Within r2SCAN meta-GGA, Al3Hf2Pt in P63/mmc is found to have a principal EFG component V_zz at the Hf site of -5.22 ×10²¹ V/m², a (V_xx − V_yy)/V_zz at the Hf site of 0.00, a magnitude of e²qQ/h at the Hf site of 425 MHz, a max. NQR freq. (Hf) of 91.1 MHz, a principal EFG component V_zz at the Pt site of 8.92 ×10²¹ V/m² and a (V_xx − V_yy)/V_zz at the Pt site of 0.09.

Within r2SCAN meta-GGA, F10Hg4Pb in I4/m is found to have a principal EFG component V_zz at the Pb site of 0.054 ×10²¹ V/m², a principal EFG component V_zz at the Hg site of 1.07 ×10²¹ V/m², a (V_xx − V_yy)/V_zz at the Hg site of 0.67, a magnitude of e²qQ/h at the Hg site of 10.0 MHz and a max. NQR freq. (Hg) of 5.38 MHz.

Ni3PtZr4 in Pmm2 was studied in r2SCAN meta-GGA, where its principal EFG component V_zz at the Pt site equals 32.8 ×10²¹ V/m² and its (V_xx − V_yy)/V_zz at the Pt site equals 0.42.

Al2AuPd8 in C2/m was studied in r2SCAN meta-GGA, where its principal EFG component V_zz at the Au site equals -4.70 ×10²¹ V/m², its (V_xx − V_yy)/V_zz at the Au site equals 0.74, its magnitude of e²qQ/h at the Au site equals 62.1 MHz and its max. NQR freq. (Au) equals 33.8 MHz.

Within r²SCAN+rVV10, BaCaHgSb2 in Cmc21 is found to have a principal EFG component V_zz at the Hg site of 14.7 ×10²¹ V/m², a (V_xx − V_yy)/V_zz at the Hg site of 0.40, a magnitude of e²qQ/h at the Hg site of 137 MHz and a max. NQR freq. (Hg) of 70.5 MHz.

Within r2SCAN meta-GGA, InMnPt6 in Fm-3m is found to have a principal EFG component V_zz at the Pt site of -7.29 ×10²¹ V/m² and a (V_xx − V_yy)/V_zz at the Pt site of 0.24.

Within r²SCAN+rVV10, La2Pt2Te in I4/mmm is found to have a principal EFG component V_zz at the Pt site of 54.8 ×10²¹ V/m² and a (V_xx − V_yy)/V_zz at the Pt site of 0.00.

InLaPdPt in P-3m1 was studied in r2SCAN meta-GGA, where its principal EFG component V_zz at the Pt site equals 6.01 ×10²¹ V/m² and its (V_xx − V_yy)/V_zz at the Pt site equals 0.00.

SrPdPtIn2 in P4/nmm was studied in r2SCAN meta-GGA, where its principal EFG component V_zz at the Pt site equals -4.20 ×10²¹ V/m² and its (V_xx − V_yy)/V_zz at the Pt site equals 0.00.

Within r2SCAN meta-GGA, La3IrSi3 in C2/m is found to have a principal EFG component V_zz at the Ir site of 9.40 ×10²¹ V/m², a (V_xx − V_yy)/V_zz at the Ir site of 0.09, a magnitude of e²qQ/h at the Ir site of 185 MHz and a max. NQR freq. (Ir) of 92.8 MHz.

Within r2SCAN meta-GGA, Nb5Pt2Ta4 in C2/m is found to have a principal EFG component V_zz at the Pt site of 26.5 ×10²¹ V/m² and a (V_xx − V_yy)/V_zz at the Pt site of 0.13.

Within r2SCAN meta-GGA, Mg4HfPt5 in P4/mmm is found to have a principal EFG component V_zz at the Hf site of -3.59 ×10²¹ V/m², a magnitude of e²qQ/h at the Hf site of 293 MHz and a max. NQR freq. (Hf) of 62.7 MHz.

Within r²SCAN+rVV10, Ag2AuBr8Cs in P-1 is found to have a principal EFG component V_zz at the Au site of 4.76 ×10²¹ V/m², a (V_xx − V_yy)/V_zz at the Au site of 0.77, a magnitude of e²qQ/h at the Au site of 62.9 MHz and a max. NQR freq. (Au) of 34.4 MHz.

Au2CeCs2Se4 in C2/m was studied in r²SCAN+rVV10, where its principal EFG component V_zz at the Au site equals 23.4 ×10²¹ V/m² and its (V_xx − V_yy)/V_zz at the Au site equals 0.17.

Within r2SCAN meta-GGA, Th5Os2Au2 in Cmce is found to have a principal EFG component V_zz at the Os site of 10.1 ×10²¹ V/m², a (V_xx − V_yy)/V_zz at the Os site of 0.54, a magnitude of e²qQ/h at the Os site of 210 MHz, a max. NQR freq. (Os) of 110 MHz, a principal EFG component V_zz at the Au site of -11.4 ×10²¹ V/m² and a (V_xx − V_yy)/V_zz at the Au site of 0.99.

Sc3Ni8Pt in R3m was studied in r2SCAN meta-GGA, where its principal EFG component V_zz at the Pt site equals 1.08 ×10²¹ V/m² and its (V_xx − V_yy)/V_zz at the Pt site equals 0.00.

Within r2SCAN meta-GGA, CoPd4Pt in C2/m is found to have a principal EFG component V_zz at the Pt site of -3.71 ×10²¹ V/m² and a (V_xx − V_yy)/V_zz at the Pt site of 0.79.

IrLiMgO4 in Imma was studied in r2SCAN meta-GGA, where its principal EFG component V_zz at the Ir site equals -5.20 ×10²¹ V/m², its (V_xx − V_yy)/V_zz at the Ir site equals 0.56, its magnitude of e²qQ/h at the Ir site equals 103 MHz and its max. NQR freq. (Ir) equals 53.9 MHz.

Within r²SCAN+rVV10, Hg2Se6Tl3U in C2/m is found to have a principal EFG component V_zz at the Hg site of -45.0 ×10²¹ V/m², a (V_xx − V_yy)/V_zz at the Hg site of 0.00, a magnitude of e²qQ/h at the Hg site of 422 MHz and a max. NQR freq. (Hg) of 211 MHz.

CdF6HgNa2 in P21/c was studied in r2SCAN meta-GGA, where its principal EFG component V_zz at the Hg site equals 15.9 ×10²¹ V/m² and its (V_xx − V_yy)/V_zz at the Hg site equals 0.85.

Within r²SCAN+rVV10, CdHg2SeTe2 in Cmc21 is found to have a principal EFG component V_zz at the Hg site of -1.96 ×10²¹ V/m², a (V_xx − V_yy)/V_zz at the Hg site of 0.70, a magnitude of e²qQ/h at the Hg site of 18.3 MHz and a max. NQR freq. (Hg) of 9.89 MHz.

Within r²SCAN+rVV10, C10H10HgI2N4 in P-1 is found to have a principal EFG component V_zz at the Hg site of -22.2 ×10²¹ V/m², a (V_xx − V_yy)/V_zz at the Hg site of 0.98, a magnitude of e²qQ/h at the Hg site of 207 MHz and a max. NQR freq. (Hg) of 119 MHz.

Within r2SCAN meta-GGA, AuBa2Ge4Zn3 in P-4m2 is found to have a principal EFG component V_zz at the Au site of -4.50 ×10²¹ V/m² and a (V_xx − V_yy)/V_zz at the Au site of 0.00.

Au2Cu4Ga in Cmmm was studied in r2SCAN meta-GGA, where its principal EFG component V_zz at the Au site equals 17.7 ×10²¹ V/m², its (V_xx − V_yy)/V_zz at the Au site equals 0.55, its magnitude of e²qQ/h at the Au site equals 234 MHz and its max. NQR freq. (Au) equals 123 MHz.

Within r2SCAN meta-GGA, Na4Sc3PaSe8 in R-3m is found to have a principal EFG component V_zz at the Sc site of -0.48 ×10²¹ V/m², a (V_xx − V_yy)/V_zz at the Sc site of 0.89, a magnitude of e²qQ/h at the Sc site of 2.53 MHz and a max. NQR freq. (Sc) of 0.495 MHz.

Within r²SCAN+U, CrF6Ir in R-3 is found to have a principal EFG component V_zz at the Ir site of -1.46 ×10²¹ V/m² and a (V_xx − V_yy)/V_zz at the Ir site of 0.00.

AuCuHf in P4/mmm was studied in r2SCAN meta-GGA, where its principal EFG component V_zz at the Cu site equals -0.05 ×10²¹ V/m², its magnitude of e²qQ/h at the Cu site equals 0.249 MHz, its max. NQR freq. (Cu) equals 0.125 MHz, its principal EFG component V_zz at the Au site equals 2.61 ×10²¹ V/m² and its (V_xx − V_yy)/V_zz at the Au site equals 0.00.

Within r2SCAN meta-GGA, IrO6Sr2Ta in C2/m is found to have a principal EFG component V_zz at the Ir site of -0.67 ×10²¹ V/m² and a (V_xx − V_yy)/V_zz at the Ir site of 0.10.

B2Cr2Ir in Pnnm was studied in r2SCAN meta-GGA, where its principal EFG component V_zz at the Ir site equals 14.9 ×10²¹ V/m², its (V_xx − V_yy)/V_zz at the Ir site equals 0.39, its magnitude of e²qQ/h at the Ir site equals 293 MHz and its max. NQR freq. (Ir) equals 150 MHz.

Within r2SCAN meta-GGA, IrNbP in P-62m is found to have a principal EFG component V_zz at the Ir site of -14.3 ×10²¹ V/m² and a (V_xx − V_yy)/V_zz at the Ir site of 0.21.

KY2AuTe4 in Cmcm was studied in r²SCAN+rVV10, where its principal EFG component V_zz at the Au site equals 9.12 ×10²¹ V/m², its (V_xx − V_yy)/V_zz at the Au site equals 0.97, its magnitude of e²qQ/h at the Au site equals 121 MHz and its max. NQR freq. (Au) equals 69.2 MHz.

Within r²SCAN+rVV10, AuHK2 in Cmcm is found to have a principal EFG component V_zz at the Au site of 19.4 ×10²¹ V/m², a (V_xx − V_yy)/V_zz at the Au site of 0.09, a magnitude of e²qQ/h at the Au site of 257 MHz and a max. NQR freq. (Au) of 128 MHz.